| Formula | Space group | Case | Theory | Remark | Result |
|---|---|---|---|---|---|
| cubic zinc-blende AlN with 4.17% of the cations substituted by Gd | - | 0 GPa, Al₄₆Gd₂N₄₈ quasirandom supercell, single configuration | r²SCAN+rVV10 | not checked against measurements | a-axis lattice parameter 4.405 angstrom |
| W2NiB2 | Immm | r2SCAN structure, axes a < b < c | r2SCAN | - | a-axis ρ₀λ figure of merit in the constant-mean-free-path approximation 17.1 ×10⁻¹⁶ Ω m²; (ρ₀λ)_b, constant mean free path 17.6 ×10⁻¹⁶ Ω m²; resistivity–mean free path product for transport along c, constant-λ approximation 17.9 ×10⁻¹⁶ Ω m²; ratio λ/⟨σ⟩ of mean free path to direction-averaged conductivity (constant λ) 17.6 ×10⁻¹⁶ Ω m² |
| amorphous multicomponent oxide with In, Ga and Zn cations in a mole ratio of 1:3:6 | - | O atom (bonded to 1 In and 2 Zn; to 1 In and 3 Zn without the defect; 1.82 Å from the defect) at an O vacancy (charge +2; the missing O was bonded to 1 In and 2 Zn; nearest metals In at 2.1 Å, Zn at 2.3 Å, Zn at 3.0 Å, Ga at 3.3 Å and Zn at 3.4 Å) | r2SCAN | not checked against measurements; a learned potential made the glass; without the cell's charged background, about 0.2 eV higher per unit of positive charge; with the core hole its sign may differ | O 1s binding energy shift in the initial-state approximation, relative to the O mean in the pristine film -0.10 eV; ΔE_B(O 1s, initial state) with respect to the same site in the defect-free cell 0.27 eV |
| hydroxylated monoclinic ZrO2(-111), with 4.5 bridging OH per nm² | - | tetrakis(dimethylamido)hafnium adsorbed on a full inhibitor layer of bis(dimethylamino)dimethylsilane (bound by SiMe2(NMe2)2 + H* → SiC4H12N* + C2H7N; 2.3 per nm²), 1.33 nm² cell | transition-state theory on optB88-vdW//r²SCAN+rVV10 | not checked against measurements; the reference layer relaxed to a lower form; with estimated vibrations | lg(k_des/s⁻¹), molecular desorption, T = 150 °C 11.3; lg(k_des/s⁻¹), molecular desorption, T = 250 °C 12.8 |
| α-aluminum oxide | R3̄c | Pd-on-Al substitution (PdAl), charge +1, atom: O with 3 Al at 1.86 to 1.98 Å and 1 Pd at 1.98 Å, 2.0 Å from the defect | HSE06 ΔSCF on r²SCAN geometries | such values missed their lab check | O 1s XPS chemical shift relative to the defect-free host 0.54 eV |
| Mo/N-terminated β-Mo₂N(001) with adsorbed CH₂CHCCH | - | - | detailed balance with unit sticking on r²SCAN+rVV10//rev-vdW-DF2 | the same calculation in rev-vdW-DF2 missed its lab check on binding energies; the program warned about an electronic state | common logarithm of the desorption rate coefficient k_des in s⁻¹ at 200 °C -23.1; common logarithm of the desorption rate coefficient k_des in s⁻¹ at 300 °C -15.7; common logarithm of the desorption rate coefficient k_des in s⁻¹ at 400 °C -10.6 |
| O_i defect in amorphous In-Ga-Zn oxide, cation ratio In:Ga:Zn = 2:1:1 | - | at a site where it rests at charge 0 as a peroxide ion, with O bonded to Ga at 1.87 Å, In at 2.22 Å, and O bonded to Zn at 2.12 Å, In at 2.13 Å, In at 2.50 Å | HISS | a learned potential made the glass; not checked against measurements, and a related check on crystals missed; a single hole may be bound too weakly; one site in one model; includes a lasting rearrangement of the glass | (0/−1) CTL below the CBM 1.15 eV; (−1/−2) CTL below the CBM 1.80 eV; (0/−1) CTL above the VBM 2.23 eV; (−1/−2) CTL above the VBM 1.58 eV |
| gaseous IrOBr2 | - | name: dibromooxoiridium | binary-encounter-Bethe (BEB) theory on Hartree-Fock orbitals with an ωB97M-V threshold | not checked against measurements; its ionization threshold is unsure; Hartree-Fock's electronic state may differ from DFT's | total electron-impact ionization cross section at the peak 12.9 Å²; electron energy E_max at peak ionization cross section 74 eV |
| the gas-phase ion-pair formation e⁻ + PH2(SMe) → PH(SMe)⁺ + H⁻ + e⁻ | - | - | ωB97M-V//ωB97X-D3(BJ) | not checked against measurements | thermodynamic energy threshold E_thr at 0 K 9.95 eV |
| amorphous In-Ga-Zn oxide (In:Ga:Zn = 1:2:1) | - | O atom (of a hydroxyl; neighbours Ga at 2.05 Å (which has 5 O), In at 2.15 Å (3 O); H at 0.969 Å; 0.97 Å from the defect) at interstitial H (charge -1; as a hydroxyl; nearest metals Ga at 2.4 Å, In at 2.5 Å, Ga at 3.0 Å, In at 3.3 Å and Ga at 3.3 Å) | r²SCAN ΔSCF | a learned potential made the glass; metals trap two of the electrons, and in HSE06 such forms are almost never as stable as charge +1; includes a lasting rearrangement of the glass; without the cell's charged background, about 0.2 eV higher per unit of positive charge | O 1s XPS binding energy shift vs. the mean over O atoms in the defect-free film 1.07 eV |
| transition state for the gas-phase protolysis reaction Zn(C₂H₅)₂ + CH₃OH → Zn(C₂H₅)(CH₃O) + C₂H₆ | - | singlet reaction channel | ωB97X-D3(BJ) | - | absolute frequency of the imaginary mode 1366 cm⁻¹; Zn–H bond length (additional bond between the reactants) 1.84 angstrom; Mayer bond index of the additional Zn–H bond joining the two reactants 0.12; Hirshfeld charge of the first reactant fragment 0.14 e |
| bare copper(111) | - | reaction Hf(NEtMe)4 → C12H31HfN4* + H* (by C-H scission; Hf(NEtMe)4 = tetrakis(ethylmethylamido)hafnium) at a full inhibitor layer of ethanol (bound by EtOH → C2H5O* + ½ H2; 4.7 per nm²), less one molecule per cell,, supercell area 1.48 nm², p_gas = 10 Pa | transition-state theory on r²SCAN+rVV10 | not checked against measurements; a product has no bond to the surface, and might desorb; assumes that the H is carried off; with estimated vibrations | log₁₀ of the net reaction rate per surface site (s⁻¹) at 150 °C, side reactions ignored -6.2; log₁₀ of the net reaction rate per surface site (s⁻¹) at 250 °C, side reactions ignored -5.9; log₁₀ of the net reaction rate per surface site (s⁻¹) at 350 °C, side reactions ignored -5.6 |
| amorphous ternary oxide containing indium and zinc in a mole ratio of 1 to 1 | - | Zn atom (bonded to 4 O; 3.17 Å from the defect) at interstitial H (charge +1; as a hydroxyl; nearest metals Zn at 2.5 Å, Zn at 2.5 Å, In at 2.8 Å, In at 2.9 Å and In at 3.1 Å) | HSE06 on r²SCAN geometries | such values missed their lab check; a learned potential made the glass | ⁶⁷Zn quadrupole coupling constant (C_Q) 22.0 MHz |
| amorphous In-Ga-O (In:Ga = 2:1) containing one interstitial O₂ molecule | - | at a site beside a void where it rests at charge 0 as a triplet O2 molecule, with O bonded to In at 2.40 Å, and O bonded to In at 2.63 Å | DD-PBE0 | a learned potential made the glass; not checked against measurements, and a related check on crystals missed; one site in one model | effective correlation energy U_eff 1.11 eV |
| vanadium disilicide | P6₂22 | Si antisite on the vanadium site (Si_{V}) | RPBE + defect scattering theory | not checked against measurements; only the initial slope, as a whole at.% may add far less | orientationally averaged specific residual resistivity (dilute limit) 59.0 μΩ cm per at.% |
| a Si vacancy near the interface of Si3N4 on Si(001) | - | 1.1 Å into the Si from interface 2, at a site bonded to 2 N + 2 Si, Fermi level at the VBM of Si, against Si | r2SCAN | one site in one model; includes a wider rearrangement of the stack; not converged with the cell's size; not checked against measurements | formation energy, charge state +1 3.44 eV |
| cubic STO | - | interstitial Ta (Taᵢ) | DD-RSH-CAM | a lower state may be missing; an unsure finite-size correction; a charge may not be stable; this method missed its lab check on levels | no-phonon line energy for hole trapping by the defect in charge state +4 3.84 eV; d_FC (hole capture, initial charge state +4) 1.30 eV; mean phonon energy of the q → q + 1 hole-capture transition with q = +4 83 meV; lower bound to the Huang-Rhys S factor for hole capture at a centre in charge state +4 15.6; classical barrier height E_b for nonradiative h⁺ capture at q = +4 1.25 eV; PL peak position for radiative hole capture by the +4 charge state 2.55 eV |
| a-InGaZnO₄ (cooling rate 270 K/ps) | - | O atom (bonded to 1 Ga and 2 Zn; to 1 In, 1 Ga and 2 Zn without the defect; 2.70 Å from the defect) at interstitial H (charge -1; as a hydroxyl; nearest metals Ga at 2.5 Å, Ga at 2.6 Å, Zn at 2.6 Å, Ga at 2.8 Å and Zn at 2.9 Å) | LAK on r²SCAN geometries | such values missed their lab check; a learned potential made the glass; it may ionize in a larger cell; metals trap two of the electrons, and in HSE06 such forms are almost never as stable as charge +1 | ¹⁷O quadrupolar coupling constant C_Q -3.20 MHz |
| single Fe adatom on a free-standing pristine 1T-PtS₂ monolayer | - | at the site of strongest binding | r²SCAN+rVV10 | - | M_tot 6 Bohr magnetons |
| gaseous ZnEt2(AsH3) | - | name: (arsine)diethylzinc | ωB97M-V//ωB97X-D3(BJ) | not checked against measurements; the ion is at best metastable | adiabatic EA -0.29 eV; anion vertical detachment energy 1.14 eV |
| clean CoSi₂(111) with the surface stacking sequence Si/Co/Si | - | C atom (in C2H5; bonded to 2 H and C, and to Si of the surface) of reacted GaEt3 (split into C4H10Ga (on Co and Si) and C2H5 (on Si)), coverage 0.91 × 10¹⁴ cm⁻² | r²SCAN+rVV10 | other products may be lower | internuclear distance of the carbon-hydrogen bond 1.10 angstrom; internuclear distance of the carbon-carbon bond 1.52 angstrom; d(C–Si_surf) 1.91 angstrom; z coordinate relative to the highest non-hydrogen atom of the slab without adsorbate 1.9 angstrom |
| reaction H₂O + Si(OH)₂(NHSiH₃)(CH₂SiH₃) → SiH₃(NH₂) + Si(OH)₃(CH₂SiH₃) in aqueous solution | - | non-ionized species at 1 mol·L⁻¹ in pure water, solvent not modeled explicitly | ωB97M-V/SMD//B3LYP-D4 | checked against only a few measurements | G(products) − G(reactants) at 25 °C -37.4 kJ mol⁻¹; ΔE_elec of reaction -22.0 kJ mol⁻¹ |
| SiMe3(NMe2) adsorbed on fluorinated anatase TiO2(101), with 5.2 terminal F and 5.2 bridging F per nm² | - | adsorbed without dissociation, 0.86/nm² | RPBE-D3//r²SCAN+rVV10 | not checked against measurements; its spin isn't that in which it was relaxed; the gap nearly closes, so it's sensitive to the cell and method | adsorbate binding energy E_b (more negative = stronger binding) -0.86 eV |
| cleavage of bromine from surface-bound MoBr₃, with MoBr₂ and Br both staying adsorbed, on Mo₃Si(110) terminated by silicon | - | - | r²SCAN+rVV10//rev-vdW-DF2 | this method puts whole depositions too far uphill | energy change of the surface reaction, each species adsorbed on its own 0.03 eV |
| clean (111) surface of rhodium | - | Cl atom (bonded to 3 Rh of the surface; one of 4 alike) of reacted GeCl4 (split into Ge (on Rh) and 4 × Cl (on Rh)), coverage 1.01 × 10¹⁴ cm⁻² | r²SCAN on r²SCAN+rVV10 geometries | other products may be lower | ground-state partial charge on Cl from Bader analysis -0.40 e; q_Bader(Cl) with the core hole (hole charge included) -0.01 e; increase in the adsorbate's Bader electron population with the core hole (an overestimate of the charge transfer) 0.68; CLS_max − CLS_min for Cl 2p3/2 over like atoms (initial state) 0.06 eV |
| single interstitial Mg atom in a-In₂O₃ | - | charge state +2, averaged over cells | DD-PBE0 on r²SCAN geometries | not checked against measurements; a learned potential made the glass | barrier for 10 Å migration out of its deepest site 2.00 eV |
| 4H-silicon carbide | - | interstitial Fe (Feᵢ), spin-polarized, total moment 3 μB at charge state +1 and 2 μB at charge state 0, not the lowest-energy structure but a metastable one at charge state 0 | HSE06 | such values missed their lab check | energy released on relaxing charge state +1 from the equilibrium geometry of charge state 0 to its own 0.43 eV; dimensionless Huang–Rhys coupling constant S for the defect relaxing in charge state +1 from its charge 0 geometry 8.0; effective vibrational energy ħΩ of the charge +1 state along the +1/0 configuration coordinate 47 meV; energy released on relaxing charge state 0 from the equilibrium geometry of charge state +1 to its own 0.35 eV; dimensionless Huang–Rhys coupling constant S for the defect relaxing in charge state 0 from its charge +1 geometry 6.8; effective vibrational energy ħΩ of the charge 0 state along the +1/0 configuration coordinate 43 meV |
| alpha-gallium nitride | - | Ca-on-Ga substitution next to a Ga vacancy (CaGa–VGa), lowest-energy state along the hop path | PBEsol | the pair may not be bound; a rival form or path lies close; not checked against measurements | lowest principal elastic dipole moment at charge -4 and E_F = E_v (positive sign: defect expands the lattice) 15.3 eV; middle of the three eigenvalues of the elastic dipole P, charge state q = -4, Fermi level pinned at the VBM, P > 0 for expansion 16.4 eV; largest elastic dipole eigenvalue at charge -4, Fermi energy at the valence-band maximum (positive if the lattice expands) 23.4 eV |
| fragmentation of gaseous RuF₂(OH) into RuF₂ and OH⁻ upon electron capture | - | - | PBE0-D3(BJ)//ωB97X-D3(BJ) | not checked against measurements | thermodynamic energy threshold E_thr at 0 K 0.85 eV |
| elementary step W(CH₃)₄* + * → W(CH₃)₃* + CH₃* on W(110) | - | - | optB88-vdW//rev-vdW-DF2 | the same calculation in rev-vdW-DF2 missed its lab check | activation barrier relative to the adsorbed reactant 0.06 eV |
| a-SiO₂ (4.1 OH/nm²) | - | reaction O-H* + HfI4 → O-HfI3* + HI at a full inhibitor layer of bis(dimethylamino)dimethylsilane (bound by SiMe2(NMe2)2 + H* → SiC4H12N* + C2H7N; 2.1 per nm²), less one molecule per cell,, A = 1.45 nm² per cell | ωB97M-V//r²SCAN+rVV10 | not checked against measurements; one patch of a glass that a learned potential made; the reference layer relaxed to a lower form; the slab has a lower form | reaction energy from the separated reactants to the adsorbed products -0.72 eV |
| bare amorphous HfO2 | - | reaction Hf(OCH3)3* + CH3OH(g) → Hf(OCH3)4* + H* (on O) at a top Hf atom (originally bonded to 5 O), 1.19 nm² cell | r²SCAN+rVV10 | not checked against measurements; a state may be metastable; one patch of a glass that a learned potential made | reaction energy of the ligand's uptake -0.70 eV |